Simulation summary

Mo3WReS9Te (Cm, No. 8) by HSE06+D3(BJ) -> average volume per atom 17 Å^3/atom
ZrAgAl (P6_3/mmc, No. 194), (11-20) surface plane, 6.8 Å film by MS0 (remark: doubtful: it includes the strain energy of another functional's geometry) -> surface energy 1.6 J m-2
SrAu3Sn2 (C2/m), (100) surface, 8.3 Å film by HISS -> work function 4.0 eV
FeAl5 (P21/m), neutral Al vacancy (site 4 of 4), 36-atom cell, Fe-rich by GGA-PBEsol -> energy of formation 1.7 eV
Ca2MgO3 (Immm, No. 71), (001) surface plane, 9.8 Å film by HSE03 -> electron affinity (EA) 1.1 eV
NaBa2O6I (Fm-3m), (110) surface, 5.9 Å film by PBEsol+D3 (remark: doubtful: it includes the strain energy of another functional's geometry) -> surface energy 1.0 J m-2
SrGeP2O8 (C2/m), Pb substituting for Ge, 1 in 4 by HSE (remark: doubtful: it includes the strain energy of another functional's geometry) -> substitution energy E_sub 3.2 eV
CoAl2F9 (P-3m1), neutral Al vacancy, 36-atom cell by HSE -> electronic density of states near the Fermi level (within about 0.4 eV) 0.097 states/eV per atom, spin polarization around the Fermi energy -99.97 %, net spin magnetisation per cell 15 Bohr magnetons, maximum site-projected spin moment 3.459 Bohr magnetons
La2Pd6B (R-3m), Al substituting for B, 1 in 4 by PET-OMat-S (machine-learned potential) -> substitution energy E_sub -1.3 eV
AuAg2GeSe4 (I-4, No. 82), Sb replacing Ag (site 2 of 2), 1 in 8 by OFR2 (remark: doubtful: it includes the strain energy of another functional's geometry) -> substitution energy E_sub -0.1 eV
Fe7Ga (I4/mmm) by r2SCAN+rVV10 -> electronic density of states near the Fermi level (within about 0.4 eV) 0.558 states/eV per atom, spin polarization around the Fermi energy -41.26 %, maximum site-projected spin moment 2.708 Bohr magnetons
Y8PSe4S3 (R-3m, No. 166), neutral Se vacancy (site 2 of 2), 32-atom cell by HSE12s -> electronic density of states near the Fermi level (within about 0.4 eV) 0.336 states/eV per atom
ScBi2AlO6 (P21/c), Pb substituting for Bi, 1 in 8 by HSE (remark: doubtful: it includes the strain energy of another functional's geometry) -> substitution energy E_sub 1.2 eV
PrCoGe (P4/nmm, No. 129), (100) surface plane, 4.1 Å film by PBEsol+SOC -> surface energy 1.3 J m-2
ScAl2Si (I-4m2, No. 119) by GGA-PBEsol -> average volume per atom 16 Å^3/atom
Si8C6SnGe (Pm, No. 6) by GGA-PBEsol -> ΔHf 0.2 eV per atom
CsKS (P4/nmm, No. 129) by HSE -> theoretical electronic band gap 3.3 eV
Ti2Mo2SSe7 (P3m1, No. 156) by MS-PBEl -> electronic density of states near the Fermi level (within about 0.4 eV) 0.245 states/eV per atom
La2PtN2 (I4/mmm), (110) surface, 10.5 Å film by HSE12+SOC -> theoretical electronic band gap 0.5 eV
TiMo3 (Cmmm), (010) surface, 11.2 Å film by r2SCAN+SOC -> surface energy 2.7 J m-2
HfMnO4 (P2/c) by PBEsol+U (remark: not the ground state) -> maximum site-projected spin moment 3.084 Bohr magnetons
Sr2YS3 (P-3m1), neutral Y vacancy, 24-atom cell by rev-vdW-DF2 -> electronic density of states near the Fermi level (within about 0.4 eV) 0.168 states/eV per atom
Fe3Co3Pt2Ni2 (Pm, No. 6), Ir replacing Pt (14-fold site), 1 in 6 by v2-sregTM -> electronic density of states near the Fermi level (within about 0.4 eV) 0.792 states/eV per atom, spin polarization around the Fermi energy -50.27 %, net spin magnetisation per cell 48.18 Bohr magnetons, maximum site-projected spin moment 2.849 Bohr magnetons
Ta4CuGa (I422, No. 97), Mn replacing Cu, 1 in 4 by GGA-PBEsol -> electronic density of states near the Fermi level (within about 0.4 eV) 0.779 states/eV per atom